First-principles data

Crystal, System, Functional, Mean C–Ru bond distance between adsorbate and surface [angstrom], Mean N–Ru bond distance between adsorbate and surface [angstrom], Mean Bader charge of the largest adsorbed fragment of a molecule [e], Change in the cell's dipole moment from the uninhibited surface (positive if its positive end points outward) [e Å]
bare Ru(0001), "full inhibitor layer of p-toluidine (bound by toluidine → C7H8N* + ½ H2), 1.57 nm² cell, 1.9 molecules per nm²", r2SCAN+rVV10, 2.29, 2.14, -0.75, 1.30